r2SCAN+rVV10 run on ClCu3Se3Te [R3m, No. 160] finished: rigidity modulus = 14 GPa, Young's modulus = 40 GPa
GGA-PBE run on AgGaSSe [P2_1/c, No. 14] finished: volume = 22 Å³ per atom
GGA-PBE run on thorium monotelluride [Fm-3m, No. 225] finished: mass density = 9.48 g/cm^3, cohesive energy = 5.36 eV atom⁻¹, DOS at E_F = 0.88 per eV per atom; vs measured: ThTe (CsCl type, Pm-3m): density = 10.61 g/cm³ (X-ray density)
a learned potential, on a structure that the potential relaxed and DFT didn't run on sodium titanium vanadium oxide NaTiVO5 [Pmn2_1, No. 31] finished: V_MLIP (MLIP-relaxed geometry, not DFT-relaxed) = 12.39 Å³ per atom, E_f (MLIP energy and geometry, not DFT-relaxed) = -2.676 eV atom⁻¹, MLIP energy above competing phases (MLIP-relaxed structure, no DFT relaxation) = 52 meV atom⁻¹